Computed values

MACE-MPA-0 (machine-learned potential) run on Mg-Pt-Pd compound Mg₂PtPd (P4/mmm) (remark: doubtful: it relaxed to a cell whose proportions differ from the given one's by over 8%) finished: incompressibility = 100 GPa
HSE06 hybrid DFT run on Sc-Au-Sn compound ScAu₄Sn (P6/mmm) (remark: without LO-TO splitting) finished: maximum zone-center phonon frequency (no LO-TO splitting) = 235 cm-1
optB86b-vdW run on Al3 C1 N2 Ti6 (Cm) (remark: doubtful: it includes the strain energy of another functional's geometry) finished: energy of mixing ΔE_mix (reference states: Ti₂AlN and Ti₂AlC, both in space group R3m) = -9.158 meV/atom
PET-MAD-S 1.6 (machine-learned potential) run on Mg-Hf-Zr-Pt compound Mg₂HfZrPt₄ (P4/mmm) finished: lowest zone-center optical phonon frequency (negative if imaginary) = -27.70 cm-1
DFT (PBEsol) run on C1 La1 N2 O2 Y1 (P3m1) finished: modulus of rigidity (Hill average) = 25.55 GPa, modulus of elasticity (Hill average) = 71.41 GPa, elastic tensor component C11 = 167.8 GPa, elastic tensor component C12 = 88.04 GPa, elastic tensor component C13 = 83.26 GPa
DFT (PBEsol) run on CuSn₂Sb (copper tin antimonide) (R3̄m) (remark: doubtful) finished: basal-plane Drude plasma energy ħω_p = 7.825 eV
TASK run on SrAs₂ (strontium arsenide) (P2₁/m) finished: calculated Eg = 0.00 eV
SOGGA11-X run on indium vanadate (InVO₄) (Cmcm), +1.5% shear, axes [010] and [001] finished: calculated smallest direct gap = 7.028 eV